HSE06 predicts that stannite Cu₂HgGeTe₄ in I-42m (temperature: 300) has a share of the heat-carrying phonons' scattering that is by four-phonon collisions at 300 K by the Boltzmann equation in HSE06 of 18.9 % and a free path beyond which half of the heat is carried at 300 K by the Boltzmann equation in HSE06 of 109.2 nm. HSE06 gives NiAsO3 in P-31m (temperature: 300) a share of the heat-carrying phonons' scattering that is by four-phonon collisions at 300 K by the Boltzmann equation in HSE06 of 3.0 % and a free path beyond which half of the heat is carried at 300 K by the Boltzmann equation in HSE06 of 81.7 nm. HSE06 predicts that Hg₂SnSiAs₄ in I-4 (temperature: 300) has a share of the heat-carrying phonons' scattering that is by four-phonon collisions at 300 K by the Boltzmann equation in HSE06 of 24.1 % and a free path beyond which half of the heat is carried at 300 K by the Boltzmann equation in HSE06 of 55.3 nm. HSE06+D3 gives α-VO(SO₄) a share of the heat-carrying phonons' scattering that is by four-phonon collisions at 300 K by the Boltzmann equation in HSE06 of 20.3 %, a free path beyond which half of the heat is carried at 300 K by the Boltzmann equation in HSE06 of 21.4 nm and a share of the lattice thermal conductivity in HSE06 at 300 K that is left in grains of 50 nm of 64.6 %.